CdGa2SnAs4 (space group I-42m) | PBEsol | elastic constant C44 40.88 GPa | highest zone-centre vibration of the computed cell 239.7 cm⁻¹ | Poisson's ratio (Hill average) 0.281 | longitudinal speed of sound in a polycrystal 4.311 km/s | transverse speed of sound in a polycrystal 2.379 km/s | elastic Debye temperature 269.2 K
intermetallic WPtRu (space group P4/nmm) | PET-OMat-S (machine-learned potential) | elastic constant C44 94.13 GPa | Poisson's ratio (Hill average) 0.321 | longitudinal speed of sound in a polycrystal 4.758 km/s | transverse speed of sound in a polycrystal 2.446 km/s | elastic Debye temperature 329.2 K
La2ZnNiSb2 (lanthanum zinc nickel antimonide) (space group P-6m2) | PET-OMat-S (machine-learned potential) | elastic constant C44 48.72 GPa | Poisson's ratio (Hill average) 0.281 | longitudinal speed of sound in a polycrystal 4.114 km/s | transverse speed of sound in a polycrystal 2.271 km/s | elastic Debye temperature 257.9 K
Hf2TiSiC4 (space group P3m1) | PET-MAD-S 1.6 (machine-learned potential) | elastic constant C44 55.41 GPa | Poisson's ratio (Hill average) 0.319 | longitudinal speed of sound in a polycrystal 5.845 km/s | transverse speed of sound in a polycrystal 3.012 km/s | elastic Debye temperature 418.4 K
intermetallic Mg2Pd3Sn2 (space group R3m) | PET-OMAD-S (machine-learned potential) | elastic constant C44 39.02 GPa | Poisson's ratio (Hill average) 0.314 | longitudinal speed of sound in a polycrystal 4.372 km/s | transverse speed of sound in a polycrystal 2.276 km/s | elastic Debye temperature 288.8 K
B3AlAsSb3 (space group P3m1) | PET-OMAD-S (machine-learned potential) | elastic constant C44 43.62 GPa | Poisson's ratio (Hill average) 0.275 | Vickers hardness (empirical estimate) 6.893 GPa | longitudinal speed of sound in a polycrystal 5.181 km/s | transverse speed of sound in a polycrystal 2.886 km/s | elastic Debye temperature 359.0 K
CsLiSnCl6 (cesium lithium tin chloride) (space group P312) | PBEsol | elastic constant C44 6.27 GPa | Poisson's ratio (Hill average) 0.311 | longitudinal speed of sound in a polycrystal 2.785 km/s | transverse speed of sound in a polycrystal 1.458 km/s | elastic Debye temperature 153.8 K
Zr2TiNbN4 (space group I4/mmm) | SevenNet-0 (machine-learned potential) | elastic constant C44 55.67 GPa | Poisson's ratio (Hill average) 0.350 | longitudinal speed of sound in a polycrystal 7.679 km/s | transverse speed of sound in a polycrystal 3.689 km/s | elastic Debye temperature 548.3 K
intermetallic Y2AgAl7 (space group P-4m2) | PET-MAD-S 1.6 (machine-learned potential) | elastic constant C44 23.63 GPa | Poisson's ratio (Hill average) 0.329 | longitudinal speed of sound in a polycrystal 5.321 km/s | transverse speed of sound in a polycrystal 2.686 km/s | elastic Debye temperature 331.7 K
Cd2ZnSe2Te (space group I-4m2) | Stillinger-Weber (force field) | elastic constant C44 27.52 GPa | Poisson's ratio (Hill average) 0.300 | longitudinal speed of sound in a polycrystal 3.820 km/s | transverse speed of sound in a polycrystal 2.042 km/s | elastic Debye temperature 224.1 K
Hf3MnP4 (hafnium manganese phosphide) (space group P3m1) | SevenNet-l3i5 (machine-learned potential) | elastic constant C44 97.75 GPa | Poisson's ratio (Hill average) 0.320 | longitudinal speed of sound in a polycrystal 5.239 km/s | transverse speed of sound in a polycrystal 2.693 km/s | elastic Debye temperature 352.3 K
MgZrRuAu (space group P4mm) | PET-OMat-S (machine-learned potential) | elastic constant C44 51.21 GPa | Poisson's ratio (Hill average) 0.328 | longitudinal speed of sound in a polycrystal 4.242 km/s | transverse speed of sound in a polycrystal 2.144 km/s | elastic Debye temperature 273.9 K